Computed values

Crystal & Case & Functional & Remark & Result \\
\hline
wurtzite Al0.75Sc0.25N containing 4.17 at.% indium relative to total cations & unstressed single-domain crystal, disorder represented by a single Al34Sc12In2N48 quasirandom cell & HSE06 & the same calculation in r2SCAN+rVV10 missed its lab check & piezoelectric constant d33 13.6 pm/V; piezoelectric constant d31 -5.2 pm/V; piezoelectric constant d15 -2.7 pm/V; piezoelectric constant d33,f of a clamped film (along c) 8.44 pm/V \\
wurtzite Al0.67Sc0.33N containing 16.7 at.% boron relative to total cations & unstressed single-domain crystal, disorder represented by a single Al24Sc16B8N48 quasirandom cell & LDA & the same calculation in r2SCAN+rVV10 missed its lab check & piezoelectric constant d33 30.6 pm/V; piezoelectric constant d31 -10.7 pm/V; piezoelectric constant d15 -2.1 pm/V; piezoelectric constant d33,f of a clamped film (along c) 15.34 pm/V \\
wurtzite AlN with Y on 25% of the cation sites, with the dopants filling whole columns along c & stress-free, Al36Y12N48 cell, single domain & HSE06 & the same calculation in r2SCAN+rVV10 missed its lab check & piezoelectric constant d33 9.9 pm/V; piezoelectric constant d31 -4.2 pm/V; piezoelectric constant d15 -4.5 pm/V; piezoelectric constant d33,f of a clamped film (along c) 6.65 pm/V \\
wurtzite Al0.67Sc0.33N with Hf on 4.17% of the cation sites and C on 4.17% of the anion sites & stress-free, one quasi-random Al30Sc16Hf2C2N46 cell, single domain & r2SCAN & the same calculation in r2SCAN+rVV10 missed its lab check & piezoelectric constant d33 25.9 pm/V; piezoelectric constant d31 -9.0 pm/V; piezoelectric constant d15 -1.7 pm/V; piezoelectric constant d33,f of a clamped film (along c) 13.96 pm/V \\
Ce-substituted Pca2₁ HfO2, 6.25% of cation sites & unstressed, one Hf30Ce2O64 special quasi-random structure, single-domain, long axis labelled 1, positive 3 along the polarization relative to the fluorite parent phase & r2SCAN & not checked against measurements & piezoelectric constant d33 -1.8 pm/V; piezoelectric constant d31 -3.7 pm/V; piezoelectric constant d32 -1.7 pm/V; piezoelectric constant d15 -3.0 pm/V; piezoelectric constant d24 6.7 pm/V; piezoelectric constant d33,f of a clamped film (along c) -3.41 pm/V \\
wurtzite AlN with Ga on 83.3% of the cation sites & stress-free, one quasi-random Ga40Al8N48 cell, single domain & r²SCAN+rVV10 & this method missed its lab check & piezoelectric constant d33 2.9 pm/V; piezoelectric constant d31 -1.5 pm/V; piezoelectric constant d15 -3.2 pm/V; piezoelectric constant d33,f of a clamped film (along c) 2.15 pm/V \\
wurtzite AlN with 4.17% Ga and 4.17% Lu on the cation sublattice & unstressed single-domain crystal, disorder represented by a single Al44Ga2Lu2N48 quasirandom cell & r2SCAN & the same calculation in r2SCAN+rVV10 missed its lab check & piezoelectric constant d33 5.5 pm/V; piezoelectric constant d31 -2.3 pm/V; piezoelectric constant d15 -2.7 pm/V; piezoelectric constant d33,f of a clamped film (along c) 4.14 pm/V \\
wurtzite BeO containing 41.7 at.% zinc relative to total cations & unstressed single-domain crystal, disorder represented by a single Be28Zn20O48 quasirandom cell & r²SCAN+rVV10 & not checked against measurements; uncertain, as one strain is very soft & piezoelectric constant d33 4.0 pm/V; piezoelectric constant d31 -2.1 pm/V; piezoelectric constant d15 -3.2 pm/V \\
wurtzite Ga0.75Sc0.25N containing 12.5 at.% indium relative to total cations & unstressed single-domain crystal, disorder represented by a single Ga30Sc12In6N48 quasirandom cell & LDA & the same calculation in r2SCAN+rVV10 missed its lab check & piezoelectric constant d33 10.3 pm/V; piezoelectric constant d31 -4.3 pm/V; piezoelectric constant d15 -4.2 pm/V; piezoelectric constant d33,f of a clamped film (along c) 6.19 pm/V \\
Ge-substituted Pca2₁ ZrO2, 3.12% of cation sites & unstressed, one Zr31GeO64 special quasi-random structure, single-domain, long axis labelled 1, positive 3 along the polarization relative to the fluorite parent phase & LDA & not checked against measurements & piezoelectric constant d33 -3.3 pm/V; piezoelectric constant d31 -1.5 pm/V; piezoelectric constant d32 -3.0 pm/V; piezoelectric constant d15 -2.5 pm/V; piezoelectric constant d24 10.4 pm/V; piezoelectric constant d33,f of a clamped film (along c) -4.87 pm/V \\
ZrO2 in the polar orthorhombic Pca2_1 structure with Ga replacing 3.12% and Sc replacing 3.12% of the cations, charge-balanced by vacancies on 1.56% of the O sites & unstressed, one Zr30GaScO63 special quasi-random structure, single-domain, long axis labelled 1, positive 3 along the polarization relative to the fluorite parent phase & r2SCAN & not checked against measurements & piezoelectric constant d33 -1.3 pm/V; piezoelectric constant d31 -3.7 pm/V; piezoelectric constant d32 -3.0 pm/V; piezoelectric constant d15 -3.7 pm/V; piezoelectric constant d24 10.5 pm/V; piezoelectric constant d33,f of a clamped film (along c) -3.24 pm/V \\
Hf0.5Zr0.5O2 in the polar orthorhombic Pca2_1 structure with Al replacing 6.25% and Y replacing 6.25% of the cations, charge-balanced by vacancies on 3.12% of the O sites & unstressed, one Hf14Zr14Al2Y2O62 special quasi-random structure, single-domain, long axis labelled 1, positive 3 along the polarization relative to the fluorite parent phase & LDA & not checked against measurements; uncertain, as one strain is very soft & piezoelectric constant d33 -8.8 pm/V; piezoelectric constant d31 0.9 pm/V; piezoelectric constant d32 -0.7 pm/V; piezoelectric constant d15 -24.1 pm/V; piezoelectric constant d24 69.4 pm/V \\
wurtzite AlN with 4.17% Sr and 4.17% Ge on the cation sublattice & unstressed single-domain crystal, disorder represented by a single Al44Sr2Ge2N48 quasirandom cell & r2SCAN & the same calculation in r2SCAN+rVV10 missed its lab check & piezoelectric constant d33 5.3 pm/V; piezoelectric constant d31 -2.1 pm/V; piezoelectric constant d15 -3.2 pm/V; piezoelectric constant d33,f of a clamped film (along c) 4.05 pm/V \\
ZrO2 in the polar orthorhombic Pca2_1 structure with Gd replacing 6.25% and Ce replacing 3.12% of the cations, charge-balanced by vacancies on 1.56% of the O sites & unstressed, one Zr29Gd2CeO63 special quasi-random structure, single-domain, long axis labelled 1, positive 3 along the polarization relative to the fluorite parent phase & r2SCAN & not checked against measurements & piezoelectric constant d33 -1.8 pm/V; piezoelectric constant d31 -2.5 pm/V; piezoelectric constant d32 -3.3 pm/V; piezoelectric constant d15 -2.6 pm/V; piezoelectric constant d24 9.7 pm/V; piezoelectric constant d33,f of a clamped film (along c) -3.62 pm/V \\
polar orthorhombic (Pca21) Hf0.5Zr0.5O2 with S on 3.12% of the anion sites & unstressed, one Hf16Zr16O62S2 special quasi-random structure, single-domain, long axis labelled 1, positive 3 along the polarization relative to the fluorite parent phase & PBEsol & not checked against measurements & piezoelectric constant d33 -2.8 pm/V; piezoelectric constant d31 -1.6 pm/V; piezoelectric constant d32 -2.8 pm/V; piezoelectric constant d15 -2.3 pm/V; piezoelectric constant d24 9.8 pm/V; piezoelectric constant d33,f of a clamped film (along c) -4.32 pm/V \\
wurtzite GaN with Ca on 16.7% of the cation sites and Ti on 16.7% of the cation sites & stress-free, one quasi-random Ga32Ca8Ti8N48 cell, single domain & PBEsol & the same calculation in r2SCAN+rVV10 missed its lab check & piezoelectric constant d33 8.5 pm/V; piezoelectric constant d31 -3.7 pm/V; piezoelectric constant d15 -4.2 pm/V; piezoelectric constant d33,f of a clamped film (along c) 5.07 pm/V \\